compound & symmetry & case & method & result \\
\hline
In1 O4 Sb1 & Cmmm & - & HSE12s & calculated smallest direct gap 2.833 eV \\
WRh & Pmma & - & PET-OMAD-S (machine-learned potential) & formation energy -0.17 eV per atom \\
La4IrSeS2 & P2/m & -2.4% uniaxial strain along [001] & GGA-PBEsol & volume 25.5 Å³ per atom \\
C1 Cl1 N1 & I4mm & - & HSE06+D3 & calculated smallest direct gap 7.242 eV; elastic constant C11 4.78 GPa; elastic constant C12 5.75 GPa; elastic constant C13 0.96 GPa; elastic constant C33 42.04 GPa; elastic constant C44 -0.60 GPa \\